| Formula | System | Functional | Remark | Result |
|---|---|---|---|---|
| amorphous In-Zn oxide (In:Zn = 2:1) | In atom (with a share of the trapped electrons; neighbours O at 2.16, 2.17 and 2.19 Å; H at 1.91 Å; nearest metal In at 2.91 Å; 1.56 Å from the defect) at an O vacancy with one H 2.5 Å away (charge -1; as H on metal; the missing O was bonded to 4 In; the metals nearest to the vacant site are In at 1.6 Å, In at 1.9 Å, In at 2.4 Å, In at 2.6 Å and Zn at 3.6 Å) | r2SCAN ΔSCF | not checked against measurements; a learned potential made the glass; it may ionize in a larger cell; metals trap two of the electrons, and in HSE06 such forms are almost never as stable as charge +1; without the cell's charged background, about 0.2 eV higher per unit of positive charge | core-level In 3d binding-energy shift (relative to its element's mean in the defect-free film) -0.42 eV |
| amorphous multicomponent oxide with In, Ga and Zn cations in a mole ratio of 10:1:1 | In atom (with a share of the trapped electrons; neighbours O at 2.06, 2.14, 2.15 and 2.45 Å; nearest metal In at 2.85 Å; 2.05 Å from the defect) at an O vacancy (charge 0; the missing O was bonded to 3 In and 1 Zn; nearest metals In at 2.1 Å, In at 2.1 Å, Zn at 2.6 Å, In at 2.9 Å and Zn at 3.7 Å) | HSE06 ΔSCF on r2SCAN geometries | not checked against measurements; a learned potential made the glass | core-level In 3d binding-energy shift (relative to its element's mean in the defect-free film) -0.29 eV |
| indium zinc oxide (amorphous, 1 In per 3 Zn) | In atom (neighbours O at 2.08, 2.09, 2.17, 2.26, 2.28 and 2.28 Å; nearest metal Zn at 3.01 Å; 2.67 Å from the defect) at interstitial H (charge +1; as a hydroxyl; nearest metals Zn at 2.4 Å, Zn at 2.5 Å, In at 2.6 Å, In at 2.7 Å and In at 2.7 Å) | HSE06 ΔSCF on r2SCAN geometries | not checked against measurements; a learned potential made the glass; without the cell's charged background, about 0.2 eV higher per unit of positive charge | core-level In 3d binding-energy shift (relative to its element's mean in the defect-free film) -0.26 eV |
| amorphous multicomponent oxide with In, Ga and Zn cations in a mole ratio of 4:1:1 | In atom (with a share of the trapped electrons; neighbours O at 2.07, 2.21, 2.21, 2.38 and 2.42 Å; nearest metal Ga at 2.86 Å; 1.81 Å from the defect) at an O vacancy with one H 3.7 Å away (charge -1; as H on metal; the missing O was bonded to 4 In; the metals nearest to the vacant site are Ga at 1.7 Å, In at 1.7 Å, In at 1.8 Å, In at 3.2 Å and Zn at 3.6 Å) | HSE06 ΔSCF on r2SCAN geometries | not checked against measurements; a learned potential made the glass; it may ionize in a larger cell; metals trap two of the electrons, and in HSE06 such forms are almost never as stable as charge +1; without the cell's charged background, about 0.2 eV higher per unit of positive charge | core-level In 3d binding-energy shift (relative to its element's mean in the defect-free film) -0.17 eV |
| ZB indium(III) phosphide | oxygen dopant on a phosphorus site complexed with a nitrogen dopant on a phosphorus site (OP–NP), charge +1, atom: In with 1 N at 2.19 Å and 2 P at 2.54 Å, 2.2 Å from the defect | PBEsol ΔSCF on r2SCAN geometries | such values missed their lab check, which had only other elements; one k-point can split like atoms by about 0.3 eV; less sure, as charge may have moved towards the hole | core-level In 3d binding-energy shift (relative to the perfect crystal) 0.80 eV |
| amorphous multicomponent oxide with In, Ga and Zn cations in a mole ratio of 1:4:1 | In atom (with a share of the trapped electrons; neighbours O at 2.23, 2.24, 2.28, 2.36 and 2.45 Å; nearest metal Zn at 2.61 Å; 3.31 Å from the defect) at interstitial H (charge -1; as a hydroxyl; nearest metals Ga at 2.3 Å, Ga at 2.5 Å, Ga at 2.5 Å, Ga at 2.9 Å and In at 3.3 Å) | HSE06 ΔSCF on r2SCAN geometries | not checked against measurements; a learned potential made the glass; metals trap two of the electrons, and in HSE06 such forms are almost never as stable as charge +1; includes a lasting rearrangement of the glass; without the cell's charged background, about 0.2 eV higher per unit of positive charge | core-level In 3d binding-energy shift (relative to its element's mean in the defect-free film) -0.87 eV |
| amorphous multicomponent oxide with In, Ga and Zn cations in a mole ratio of 1:2:1 | In atom (with a share of the trapped electrons; neighbours O at 2.10, 2.10, 2.44 and 2.47 Å; nearest metal Ga at 2.66 Å; 1.86 Å from the defect) at an O vacancy (charge 0; the missing O was bonded to 1 In and 2 Ga; nearest metals Ga at 1.6 Å, In at 1.9 Å, Ga at 2.4 Å, Zn at 2.8 Å and In at 3.6 Å) | r2SCAN ΔSCF | not checked against measurements; a learned potential made the glass | core-level In 3d binding-energy shift (relative to its element's mean in the defect-free film) -0.13 eV |
| monoclinic gallia | interstitial hydrogen atom complexed with an indium dopant on a gallium site (H_i–In_Ga), charge +1, on the Ga site with 6 O at 1.94 to 2.07 Å, atom: In with 6 O at 2.06 to 2.26 Å, part of the defect | PBEsol ΔSCF on r2SCAN geometries | such values missed their lab check, which had only other elements | core-level In 3d binding-energy shift (relative to In on Ga's site at charge 0) 0.68 eV |
| zincblende zinc(II) selenide | indium dopant on a zinc site complexed with an aluminum dopant on a zinc site (InZn–AlZn), charge 0, atom: In with 4 Se at 2.67 to 3.35 Å, 1 Al at 2.76 Å and 2 Zn at 3.23 Å, part of the defect | r2SCAN ΔSCF | such values missed their lab check, which had only other elements | core-level In 3d binding-energy shift (relative to In on Zn's site at charge +1) -1.55 eV; initial-state part of the In 3d shift (relative to In on Zn's site at charge +1) -1.47 eV; final-state (screening) part of the In 3d shift (relative to In on Zn's site at charge +1) -0.08 eV |
| a-Al2O3/a-InGaZnO4 stack | In atom (bonded to 4 O at 2.11 to 2.19 Å and 1 S at 2.57 Å; bonded to the added S; 0.8 Å into the amorphous Al2O3 from the interface) at an O vacancy with added S (charge +2; 1.6 Å into the amorphous InGaZnO4 from the interface) in a stack | PBEsol ΔSCF on HSE06 geometries | atoms' shifts narrowly missed their lab check; one small model of the interface; the band offset between the layers probably has the wrong sign | core-level In 3d binding-energy shift (relative to the mean line inside the amorphous InGaZnO4 without the defect) 0.60 eV; initial-state part of the In 3d shift (relative to the mean line inside the amorphous InGaZnO4 without the defect) 0.61 eV; final-state (screening) part of the In 3d shift (relative to the mean line inside the amorphous InGaZnO4 without the defect) -0.01 eV |
| indium gallium oxide (amorphous, 2 In per 1 Ga) | In atom (neighbours O at 2.13, 2.16, 2.19 and 2.20 Å; H at 1.83 Å; nearest metal Ga at 3.04 Å; 1.82 Å from the defect) at an O vacancy holding one H (charge -1; as H on metal; the missing O was bonded to 4 In; nearest metals In at 2.0 Å, In at 2.2 Å, In at 2.4 Å, In at 2.6 Å and Ga at 3.4 Å) | HSE06 ΔSCF on r2SCAN geometries | not checked against measurements; a learned potential made the glass; it may ionize in a larger cell; metals trap two of the electrons, and in HSE06 such forms are almost never as stable as charge +1; includes a lasting rearrangement of the glass; without the cell's charged background, about 0.2 eV higher per unit of positive charge | core-level In 3d binding-energy shift (relative to its element's mean in the defect-free film) 0.60 eV |
| amorphous SiO2 on amorphous InGaZnO4 | In atom (bonded to 5 O at 2.04 to 2.35 Å; 2.5 Å from the defect's centre; 4.5 Å into the amorphous InGaZnO4 from the interface) at C on O's site with added H (charge +5; 5.2 Å into the amorphous InGaZnO4 from the interface) in a stack | PBEsol ΔSCF on HSE06 geometries | atoms' shifts narrowly missed their lab check; one small model of the interface; includes a wider rearrangement of the stack; an unsure alignment; atoms move off their sites | core-level In 3d binding-energy shift (relative to the same atom without the defect) 0.67 eV; initial-state part of the In 3d shift (relative to the same atom without the defect) 0.80 eV; final-state (screening) part of the In 3d shift (relative to the same atom without the defect) -0.13 eV |
| amorphous multicomponent oxide with In, Ga and Zn cations in a mole ratio of 1:1:4 | In atom (with a share of the trapped electrons; neighbours O at 2.08 and 2.13 Å; nearest metal Zn at 2.86 Å; 3.28 Å from the defect) at interstitial H (charge -1; as a hydroxyl; nearest metals Ga at 2.5 Å, Zn at 2.6 Å, Zn at 2.6 Å, Zn at 2.9 Å and Ga at 2.9 Å) | HSE06 ΔSCF on r2SCAN geometries | not checked against measurements; a learned potential made the glass; it may ionize in a larger cell; metals trap two of the electrons, and in HSE06 such forms are almost never as stable as charge +1; without the cell's charged background, about 0.2 eV higher per unit of positive charge | core-level In 3d binding-energy shift (relative to its element's mean in the defect-free film) -0.74 eV |
| m-hafnium dioxide | indium dopant on a hafnium site complexed with a carbon dopant on an oxygen site (InHf–CO), charge +3, on the O site with 3 Hf at 2.04 to 2.14 Å, atom: In with 4 O at 2.03 to 2.36 Å and 1 C at 2.15 Å, part of the defect | HSE06 ΔSCF on r2SCAN geometries | such values missed their lab check, which had only other elements | core-level In 3d binding-energy shift (relative to In on Hf's site at charge -1) 0.99 eV |
| indium gallium oxide (amorphous, 1 In per 1 Ga) | In atom (with a share of the trapped electrons; neighbours O at 2.05, 2.23, 2.31 and 2.41 Å; nearest metal In at 2.70 Å; 3.71 Å from the defect) at interstitial H (charge -1; as a hydroxyl; nearest metals Ga at 2.3 Å, Ga at 2.6 Å, In at 2.6 Å, In at 2.9 Å and Ga at 3.1 Å) | LAK ΔSCF on r2SCAN geometries | not checked against measurements; a learned potential made the glass; metals trap two of the electrons, and in HSE06 such forms are almost never as stable as charge +1; includes a lasting rearrangement of the glass; without the cell's charged background, about 0.2 eV higher per unit of positive charge | core-level In 3d binding-energy shift (relative to its element's mean in the defect-free film) -0.28 eV |
| indium gallium oxide (amorphous, 3 In per 1 Ga) | In atom (with a share of the trapped electrons; neighbours O at 2.07, 2.22, 2.23 and 2.34 Å; H at 1.70 Å; nearest metal Ga at 2.88 Å; 1.7 Å from the defect) at an O vacancy with one H 2.3 Å away (charge -1; as H on metal; the missing O was bonded to 4 In; the metals nearest to the vacant site are Ga at 1.6 Å, In at 2.2 Å, In at 2.3 Å, In at 2.6 Å and In at 3.7 Å) | r2SCAN ΔSCF | not checked against measurements; a learned potential made the glass; it may ionize in a larger cell; metals trap two of the electrons, and in HSE06 such forms are almost never as stable as charge +1; without the cell's charged background, about 0.2 eV higher per unit of positive charge | core-level In 3d binding-energy shift (relative to its element's mean in the defect-free film) 0.25 eV |